{"formula": "YHBrI", "sg": "P63mc", "xc": "LDA", "wavenumber of the lowest-lying optical phonon at the Brillouin zone centre (negative if imaginary) [cm⁻¹]": 17.14}
{"formula": "Cd2SrBr6", "sg": "P-62m", "xc": "PBEsol", "remark": "without LO-TO splitting", "highest-frequency Γ mode without LO–TO splitting [cm⁻¹]": 162}
{"formula": "ordered MgS0.8Te0.2", "sg": "I-4m2", "case": "-1% biaxial strain in the (001) plane", "xc": "PBEsol", "strain energy [meV per atom]": 0.620, "⟨σ∥⟩ (tension positive) [GPa]": -0.414}
{"formula": "HfS3", "sg": "P21/m", "xc": "LDA", "average volume per atom [A^3/atom]": 19.2}